[r2SCAN+rVV10 shifted to the HSE06 gap] TmDyH2Cl4 (space group P-6m2, No. 187): refractive index extrapolated to infinite wavelength = 1.96, electronic part of the relative permittivity (εel) = 3.83, refractive index at 589 nm = 2.00, static electronic birefringence = 0.112, Δn at 589 nm = 0.125, Abbe coefficient = 34
[r2SCAN shifted to the HSE06 gap] IrBiYO6 (space group P-31c, No. 163): refractive index extrapolated to infinite wavelength = 3.36, electronic part of the relative permittivity (εel) = 11.3, refractive index at 589 nm = 2.05, static electronic birefringence = 0.176, Δn at 589 nm = 0.067, direct optical absorption onset E_onset at 1 μm⁻¹ = 1.11 eV
[r2SCAN+rVV10 shifted to the HSE06 gap] Y2LiKCl8 (space group P2/m, No. 10): refractive index extrapolated to infinite wavelength = 1.70, electronic part of the relative permittivity (εel) = 2.89, refractive index at 589 nm = 1.73, static electronic birefringence = 0.065, Δn at 589 nm = 0.072, Abbe coefficient = 40
[r2SCAN+U+rVV10 shifted to the HSE06 gap] CsMnInBr4 (space group P21/m): refractive index extrapolated to infinite wavelength = 1.95, electronic part of the relative permittivity (εel) = 3.80, refractive index at 589 nm = 2.03, static electronic birefringence = 0.074, Δn at 589 nm = 0.097, Abbe coefficient = 16
[r2SCAN+rVV10 shifted to the HSE06 gap] C5H6ClN3 (space group P21/c): refractive index extrapolated to infinite wavelength = 1.84, electronic part of the relative permittivity (εel) = 3.37, refractive index at 589 nm = 1.89, static electronic birefringence = 0.344, Δn at 589 nm = 0.393, Abbe coefficient = 20
[r2SCAN+rVV10 shifted to the HSE06 gap] Mo2WTe2Se4 (space group P3m1, No. 156): refractive index extrapolated to infinite wavelength = 3.68, electronic part of the relative permittivity (εel) = 13.5, refractive index at 589 nm = 4.42, static electronic birefringence = 0.825, Δn at 589 nm = 1.249, direct optical absorption onset E_onset at 1 μm⁻¹ = 1.43 eV
[r2SCAN+U shifted to the HSE06 gap] Ni2LiP3O10 (space group P21/m, No. 11): refractive index extrapolated to infinite wavelength = 1.68, electronic part of the relative permittivity (εel) = 2.82, refractive index at 589 nm = 1.69, static electronic birefringence = 0.015, Δn at 589 nm = 0.016, Abbe coefficient = 68
[r2SCAN shifted to the HSE06 gap] Pt(PO4)(OH) (space group P-1): refractive index extrapolated to infinite wavelength = 2.09, electronic part of the relative permittivity (εel) = 4.37, refractive index at 589 nm = 2.17, static electronic birefringence = 0.084, Δn at 589 nm = 0.109, Abbe coefficient = 16
[r2SCAN+rVV10 shifted to the HSE06 gap] Tl3KBr4 (space group Cmmm, No. 65): refractive index extrapolated to infinite wavelength = 2.06, electronic part of the relative permittivity (εel) = 4.23, refractive index at 589 nm = 2.16, static electronic birefringence = 0.005, Δn at 589 nm = 0.006, Abbe coefficient = 14
[r2SCAN shifted to the HSE06 gap] W2Gd2O9 (space group P-1, No. 2): refractive index extrapolated to infinite wavelength = 2.16, electronic part of the relative permittivity (εel) = 4.68, refractive index at 589 nm = 2.22, static electronic birefringence = 0.162, Δn at 589 nm = 0.187, Abbe coefficient = 29
[r2SCAN+rVV10 shifted to the HSE06 gap] TcTlCsBr6 (space group C2, No. 5): refractive index extrapolated to infinite wavelength = 2.03, electronic part of the relative permittivity (εel) = 4.11, refractive index at 589 nm = 2.35, static electronic birefringence = 0.144, Δn at 589 nm = 0.430, direct optical absorption onset E_onset at 1 μm⁻¹ = 2.32 eV
[r2SCAN shifted to the HSE06 gap] CsRb2CaF5 (space group Immm): refractive index extrapolated to infinite wavelength = 1.45, electronic part of the relative permittivity (εel) = 2.10, refractive index at 589 nm = 1.46, static electronic birefringence = 0.006, Δn at 589 nm = 0.006, Abbe coefficient = 90
[r2SCAN shifted to the HSE06 gap] Pb2Mg6Ge (space group Immm, No. 71): refractive index extrapolated to infinite wavelength = 4.08, electronic part of the relative permittivity (εel) = 16.7, refractive index at 589 nm = 5.16, static electronic birefringence = 0.021, Δn at 589 nm = 0.147, direct optical absorption onset E_onset at 1 μm⁻¹ = 1.17 eV
[r2SCAN shifted to the HSE06 gap] UCr2Na2S6 (space group C2/m, No. 12): refractive index extrapolated to infinite wavelength = 2.45, electronic part of the relative permittivity (εel) = 5.99, refractive index at 589 nm = 2.67, static electronic birefringence = 0.359, Δn at 589 nm = 0.654, direct optical absorption onset E_onset at 1 μm⁻¹ = 1.85 eV
[r2SCAN shifted to the HSE06 gap] AcTlK2O4 (space group P2/m, No. 10): refractive index extrapolated to infinite wavelength = 2.01, electronic part of the relative permittivity (εel) = 4.03, refractive index at 589 nm = 2.12, static electronic birefringence = 0.121, Δn at 589 nm = 0.141, direct optical absorption onset E_onset at 1 μm⁻¹ = 2.51 eV
[r2SCAN+rVV10 shifted to the HSE06 gap] Bi4Ba3 (space group Fdd2, No. 43): refractive index extrapolated to infinite wavelength = 3.83, electronic part of the relative permittivity (εel) = 14.7, refractive index at 589 nm = 3.31, static electronic birefringence = 0.659, Δn at 589 nm = 0.433, direct optical absorption onset E_onset at 1 μm⁻¹ = 0.68 eV